According to PBEsol, ordered Mg₀.₂₅Zn₀.₇₅Se (P-43m) has a formation energy per atom of -0.79 eV per atom.